Computed values

crystal	space group	case	functional	remark	result
amorphous InGaZnO4 of low density (5.53 g/cm³)	-	O atom (bonded to 2 Ga and 1 Zn at 1.83 to 1.93 Å), defect-free, quenched sample 3	HSE06 on r2SCAN geometries	such values missed their lab check; a learned potential made the glass	¹⁷O quadrupolar coupling constant C_Q 5.00 MHz
silicon (100) surface (2×1) whose dimers each carry one hydrogen atom and one NH2 group, with all the groups on the same side of the row	-	C atom (in C9H24HfN3; bonded to 3 H and C; one of 3 alike) of the adsorbed product of the step N-H* + Hf(NEtMe)4 → N-Hf(NEtMe)3* + HNEtMe, adsorbed at an areal density of 0.85/nm²	r2SCAN ΔSCF on r2SCAN+rVV10 geometries	not checked against measurements; the product may have lower forms	C 1s core-level shift vs. C bound to 3 H and another C in gas-phase TEMAH -1.00 eV; initial-state part of the C 1s shift (relative to C bonded to 3 H and C in gaseous Hf(NEtMe)4) 0.07 eV; final-state (screening) part of the C 1s shift (relative to C bonded to 3 H and C in gaseous Hf(NEtMe)4) -1.07 eV
α-Al2O3	R-3c	vacancy of Al, charge -2, spin 1/2, about C1 symmetry, nucleus: O with 3 Al at 1.87 to 1.99 Å, with the most spin	HSE06 hybrid DFT	-	isotropic hyperfine interaction with the oxygen-17 nucleus -53.1 MHz; b(¹⁷O) in A∥ = a + 2b -124 MHz; ¹⁷O quadrupolar coupling constant CQ -13.1 MHz; ηQ 0.21; ∫(ρ↑ − ρ↓) dV over the atom's Voronoi cell 0.800 electrons; Ns↑ − Ns↓ in the atom's PAW sphere 0.012 electrons
C15 ZrMo2	Fd-3m	-	TASK	not checked against measurements	AFS (sum of spin-up and spin-down) 25.4 Å⁻²; Fermi velocity averaged over the Fermi surface 6.78 ×10⁵ m/s; Fermi-level DOS per atom 0.469 states/(eV atom)